Calculated properties

Crystal & System & Method & Remark & Relaxed depth of the N that stays (below the host's highest atom, negative above it) [Å] & Number of the slab's bonds left broken (between the atoms that remain, after relaxing) & Number of new bonds in the slab (between the atoms that remain, after relaxing) \\
\hline
rearranged form of bare β-Si3N4(0001) & one impact of a neutral 25 eV N atom, incident along the normal, on a line that passes 1.78 Å from N 0.8 Å below the top and 0.46 Å from Si 1.9 Å below the top, slab at 0 K & r2SCAN molecular dynamics & not checked against measurements; one trajectory, not a mean & -1.0 & 3 & 1 \\